First-principles data

Compound; Case; Theory; Remark; Result
pristine Cu2O(111); "C atom (in C11H19O2; bonded to O and 2 C; one of 2 alike) of reacted 2,2,6,6-tetramethyl-3,5-heptanedione (enol) (split into C11H19O2 (on Cu) and H (on O)), surface coverage 0.81 nm⁻²"; r²SCAN ΔSCF on r²SCAN+rVV10 geometries; "not checked against measurements; another termination may be more stable; the surface is metastable, as it has a lower form; includes a rearrangement of the slab; other products may be lower; less sure, as electrons probably drifted into a level that the hole pulls down"; "core-level C 1s binding-energy shift (relative to C bonded to O and 2 C in gaseous Hthd, a mean over 2 such atoms) -0.65 eV; final-state (screening) part of the C 1s shift (relative to C bonded to O and 2 C in gaseous Hthd, a mean over 2 such atoms) -1.84 eV"
bare rutile TiO2(110); "C atom (in C5HF6O2; bonded to 3 F and C; one of 2 alike) of reacted hexafluoroacetylacetone (enol) (split into C5HF6O2 (on Ti) and H (on O)), coverage 0.87 per nm²"; r²SCAN ΔSCF on r²SCAN+rVV10 geometries; "not checked against measurements; other products may be lower"; "C 1s binding energy shift referenced to gas-phase 1,1,1,5,5,5-hexafluoro-2,4-pentanedione (C bonded to 3 F and C), mean over 2 such atoms -1.05 eV; initial-state part of the C 1s shift (relative to C bonded to 3 F and C in gaseous Hhfac, a mean over 2 such atoms) 0.24 eV; final-state (screening) part of the C 1s shift (relative to C bonded to 3 F and C in gaseous Hhfac, a mean over 2 such atoms) -1.29 eV"
pristine TiN(100); "C atom (in C2H6N; bonded to 3 H and N; one of 2 alike) of the adsorbed product of the step Zr(NMe2)4 → Zr(NMe2)3* + NMe2*, surface coverage 0.86 nm⁻²"; PBEsol ΔSCF on r²SCAN+rVV10 geometries; "not checked against measurements; the program warned about the relaxation's electronic state; the product may have lower forms; the hole is probably overscreened in this small cell"; core-level C 1s binding-energy shift (relative to C bonded to 3 H and N in gaseous Zr(NMe2)4, a mean over 8 such atoms, after adding the adsorbate-free surface's work function) -1.97 eV
pristine molybdenum (110) substrate; "C atom (in CO; bonded to O, and to 3 Mo of the surface) of the adsorbed product of the step CCTBA → CO* + C11H10Co2O5* (CCTBA dissociates at its Co-C bond), surface coverage 0.89 nm⁻²"; PBEsol ΔSCF on r²SCAN+rVV10 geometries; "not checked against measurements; the product may have lower forms"; core-level C 1s binding-energy shift (relative to C bonded to O and Co in gaseous CCTBA, a mean over 6 such atoms, after adding the adsorbate-free surface's work function) -3.74 eV
clean β-Si3N4(10-10) slab; "C atom (in C5H7O2; bonded to 3 H and C; one of 2 alike) of reacted acetylacetone (enol) (split into C5H7O2 (on Si) and H (on N)), surface coverage 0.76 nm⁻²"; HSE06 ΔSCF on r²SCAN+rVV10 geometries; "not checked against measurements; other products may be lower; less sure, as electrons probably drifted into a level that the hole pulls down"; carbon 1s core-level shift relative to C bonded to 3 H and C in acetylacetone vapour, averaged over 2 such atoms 0.14 eV
pristine AlN(10-10); C atom (bonded to 2 H and C, and to Al of the surface) of intact adsorbed AlEt3, surface coverage 1.08 nm⁻²; r²SCAN ΔSCF on r²SCAN+rVV10 geometries; "not checked against measurements; partly dissociated, with a bond stretched by over 18%; at best metastable, as a reacted form is lower"; "binding-energy shift ΔE_B of the C 1s level relative to C with 2 H, C and Al as neighbors in gaseous Et3Al -0.12 eV; initial-state C 1s binding-energy shift with respect to C bonded to 2 H, C and Al in the gas-phase AlEt3 molecule 1.22 eV; final-state (screening) contribution to the C 1s core-level shift relative to C bonded to 2 H, C and Al in gaseous AlEt3 -1.34 eV"
pristine copper (111) substrate; C atom (bonded to 3 H and Si) of intact adsorbed SiMe(OMe)3, surface coverage 1.14 nm⁻²; PBEsol ΔSCF on r²SCAN+rVV10 geometries; "not checked against measurements; the hole is probably overscreened in this small cell"; core-level C 1s binding-energy shift (relative to C bonded to 3 H and Si in gaseous SiMe(OMe)3, after adding the adsorbate-free surface's work function) -0.06 eV
amorphous HfO2 with 6.7 OH groups/nm²; "C atom (in C9H17N2Zr; bonded to 3 H and N; C-N 1.47 Å) of the adsorbed product of the step O-H* + ZrCp(NMe2)3 → O-Zr(C5H5)(NMe2)2* + HNMe2, surface coverage 0.84 nm⁻²"; HSE06 ΔSCF on r²SCAN+rVV10 geometries; "not checked against measurements; one small patch, and a learned potential made the glass; the product may have lower forms"; XPS chemical shift of C 1s relative to carbon bonded to 3 H and N in gaseous cyclopentadienyl tris(dimethylamino)zirconium -0.68 eV
Ru(0001)-p(2×2)-O (θ = 1/4, hcp sites); "C atom (bonded to 2 H and 2 C; one of 2 alike) of intact adsorbed (benzene)(1,3-cyclohexadiene)ruthenium, surface coverage 0.99 nm⁻²"; r²SCAN ΔSCF on r²SCAN+rVV10 geometries; "not checked against measurements; partly dissociated, with a bond stretched by over 18%; at best metastable, as a reacted form is lower"; "core-level C 1s binding-energy shift (relative to C bonded to 2 H and 2 C in gaseous Ru(C6H6)(chd), after adding the adsorbate-free surface's work function) 0.04 eV; initial-state part of the C 1s shift (relative to C bonded to 2 H and 2 C in gaseous Ru(C6H6)(chd), after adding the adsorbate-free surface's work function) 1.58 eV"
clean α-Al2O3(1-102); "C atom (in C2H5S; bonded to 3 H and C) of reacted EtSH (split into C2H5S (on Al) and H (on O)), surface coverage 0.82 nm⁻²"; PBEsol ΔSCF on r²SCAN+rVV10 geometries; "not checked against measurements; other products may be lower"; ΔE_B(C 1s) relative to C bonded to 3 H and C in C2H5SH(g) -0.94 eV
nitrided SiO2 film on the polar 4H-SiC surfaces; "C atom (bonded to 4 Si at 1.86 to 1.92 Å; 2.4 Å from the defect's centre; 3.3 Å into the 4H-SiC from the interface at the C face (000-1) of 4H-SiC) at interstitial H (charge -1; 2.1 Å into the 4H-SiC from the interface at the C face (000-1) of 4H-SiC) in a stack"; PBEsol ΔSCF on HSE06 geometries; "atoms' shifts narrowly missed their lab check; one small model of the interface"; "ΔBE(C 1s) vs. the interior average of defect-free 4H-SiC -0.38 eV; initial-state (IS) core-level shift ΔE_IS of C 1s, with the mean binding energy inside defect-free 4H-SiC taken as zero -0.41 eV; final-state shift ΔE_final(C 1s) vs. the mean line inside defect-free 4H-SiC 0.03 eV"
(-111)-oriented monoclinic ZrO2 after surface hydroxylation (4.5 × 10¹⁴ OH/cm² in bridging sites); "C atom (bonded to 3 H and N; one of 3 alike) of intact adsorbed NMe3, surface coverage 0.75 nm⁻²"; HSE06 ΔSCF on r²SCAN+rVV10 geometries; not checked against measurements; core-level C 1s binding-energy shift (relative to C bonded to 3 H and N in gaseous NMe3) -0.98 eV
Si(100)-(2×1) with two F atoms per dimer, one at each end; "C atom (bonded to 3 H and N; C-N 1.45 Å; one of 4 alike) of intact adsorbed ZrCp(NMe2)3, surface coverage 0.85 nm⁻²"; r²SCAN ΔSCF on r²SCAN+rVV10 geometries; "not checked against measurements; at best metastable, as a reacted form is lower"; "XPS chemical shift of C 1s relative to carbon bonded to 3 H and N in gaseous cyclopentadienyl tris(dimethylamino)zirconium 0.65 eV; initial-state part of the C 1s shift (relative to C bonded to 3 H and N in gaseous ZrCp(NMe2)3) 1.60 eV; C 1s CLS, final-state part, vs. C bonded to 3 H and N in ZrCp(NMe2)3(g) -0.95 eV"
amorphous InGaZnO4 with 6.9 OH groups/nm²; "C atom (bonded to 3 H and C; one of 4 alike) of intact adsorbed SiH2(NEt2)2, surface coverage 0.43 nm⁻²"; PBEsol ΔSCF on r²SCAN+rVV10 geometries; "not checked against measurements; one small patch, and a learned potential made the glass; the surface is metastable, as it has a lower form; at best metastable, as a reacted form is lower; a bond of the surface opens"; C 1s XPS binding-energy shift relative to C bonded to 3 H and C in gaseous bis(diethylamino)silane (BDEAS) -0.76 eV
α-cristobalite SiO2(101) slab with single (Q3) silanols at a coverage of 4.9 nm⁻²; "C atom (in C6H20GeHfN3O3; bonded to 3 H and N; one of 6 alike) of the adsorbed product of the step Ge-O-H* + Hf(NMe2)4 → Ge-O-Hf(NMe2)3* + HNMe2 (earlier: GeCl4 binds at O-H and loses Cl as HCl, then H2O replaces the grafted group's Cl with OH, releasing HCl (three times)), surface coverage 0.61 nm⁻²"; r²SCAN ΔSCF on r²SCAN+rVV10 geometries; "not checked against measurements; the product may have lower forms"; "C 1s core-level shift (CLS) vs. C bonded to 3 H and N in gas-phase TDMAH, averaged over 8 such atoms -0.32 eV; initial-state part of the C 1s shift relative to C bonded to 3 H and N in gaseous Hf(NMe2)4, a mean over 8 such atoms 0.24 eV; final-state (screening) contribution to the C 1s core-level shift relative to C bonded to 3 H and N in gaseous Hf(NMe2)4, a mean over 8 such atoms -0.56 eV"
symmetrically dimerized bare diamond(100)(2×1) surface; "C atom (in C2H6ClSi; bonded to 3 H and Si; one of 2 alike) of reacted SiMe3Cl (split into C2H6ClSi (on C) and CH3 (on C)), surface coverage 0.99 nm⁻²"; PBEsol ΔSCF on r²SCAN+rVV10 geometries; "not checked against measurements; other products may be lower"; C 1s core-level shift with respect to C bound to 3 H and Si in gaseous trimethylchlorosilane -0.74 eV